Calculated properties

| formula | system | functional | remark | result |
|---|---|---|---|---|
| missing Si atom near the interface of SiO2 with Si(001) (model 3) | d = 2.0 Å into Si from interface 2, 4 bonded Si neighbours | TASK | one site in one model; the defect moves or rebonds away from this site; includes a wider rearrangement of the stack; not converged with the cell's size; the same calculation in HSE06 missed its lab check | disproportionation energy U_eff for 2 D^q → D^(q+1) + D^(q−1), q = 0 2.68 eV; disproportionation energy U_eff for 2 D^q → D^(q+1) + D^(q−1), q = -1 0.22 eV |
| substitutional Si at the C site near the interface between SiO2 and the polar faces of 4H-SiC | 1.1 Å deep in 4H-SiC from interface 1, SiO2 on the (0001) Si face, 4-fold Si-coordinated site | HISS | one site in one model; the same calculation in HSE06 missed its lab check | disproportionation energy U_eff for 2 D^q → D^(q+1) + D^(q−1), q = +1 0.20 eV |
| N_O defect in a-In-Ga-Zn-O with a cation ratio of In:Ga:Zn = 2:3:1 | O site, d(Ga–O) = 1.81, 1.87 Å and d(In–O) = 2.25 Å in the defect-free cell | HSE06 (relaxed in HSE06) | a learned potential made the glass; not checked against measurements, and a related check on crystals missed; one site in one model | effective U of the defect -0.47 eV |
| N vacancy in the near-interface region of Si3N4 on polar-face GaN | 5.5 Å deep in a-Si3N4 on Ga-face GaN (0001), interface 1, 3 Si neighbours | r2SCAN | one site in one model; includes a wider rearrangement of the stack; the defect moves or rebonds away from this site; not converged with the cell's size; the same calculation in HSE06 missed its lab check | disproportionation energy U_eff for 2 D^q → D^(q+1) + D^(q−1), q = 0 -1.16 eV |